Computed values

DFT (r2SCAN) gives a missing Si atom next to interstitial O in 4H-carborundum [P6<sub>3</sub>mc] (on the quasi-cubic site of Si, net spin 1 μB at charge -1 and 0 μB at charge -2, in a metastable form at charge -1) (remark: the same atoms are lower as another defect) a mass-weighted structural difference ΔQ = (Σ m<sub>i</sub> ΔR_i²)^½ between charge states -1 and -2 of 0.74 amu^½ Å and a maximum atomic displacement between charge states -1 and -2 of 0.09 Å.